Calculated properties

At the DFT-PBEsol level, K2ThCu2S4 (C2/m) (+0.5% biaxial strain in the (100) plane) (remark: without LO-TO splitting) shows a highest phonon wavenumber at q = 0 (without LO–TO splitting) of 309 cm⁻¹.

At the DFT-r2SCAN level, Fr2Ag3Cl5 (C2/m) shows a cell volume per atom of 30.2 Å³/atom.

At the DFT-HSE06 level, MgAl (Pm-3m) shows an average DOS within approximately ±0.2 eV of the Fermi level of 0.320 states/eV per atom and an average band velocity magnitude at EF of 14.67 10⁵ m/s.

According to HISS, VCl2 (C2/m) (+4.5% shear strain between [010] and [001]) has a magnetic moment per atom of 0.00 μB/atom.

According to MACE-MPA-0 (machine-learned potential), Co3NiRu4 (Im-3m) has a cell volume per atom of 12.5 Å³/atom.

According to OFR2, Hf3MoN4 (I4/mmm) has an average DOS within approximately ±0.2 eV of the Fermi level of 0.516 states/eV per atom.

According to DFT-r2SCAN, Sr2AlIn3 (Cm) has an average DOS within approximately ±0.2 eV of the Fermi level of 0.288 states/eV per atom, a free-carrier plasma energy averaged over all directions of 2.721 eV and an orientation-averaged ρλ product of 40.10 10⁻¹⁶ Ω m².

According to DFT-PBEsol, ZrNb3C2N2 (Pmmm) has a cell volume per atom of 11.1 Å³/atom.

At the MACE-MPA-0 (machine-learned potential) level, Ba3CaFe2O9 (P-3m1) (remark: not the ground state) shows a Voigt–Reuss–Hill shear modulus of 43.89 GPa, an E_VRH of 113.1 GPa, an elastic modulus C11 of 159.0 GPa, an elastic modulus C12 of 64.41 GPa, an elastic modulus C13 of 55.01 GPa and an elastic modulus C33 of 138.5 GPa.

According to DFT-PBEsol, Ag2CaSnCl6 (R3) (on the lattice of Ag2PbSnCl6) has a static dielectric constant of 16.9.

According to rMS-RPBEl, LaSc2Si3 (P4/mmm) has a ΔEf of -0.46 eV per atom.

At the BEEF-vdW level, Hf4ZrS6Se4 (P3m1) shows a ΔEf of -1.52 eV per atom.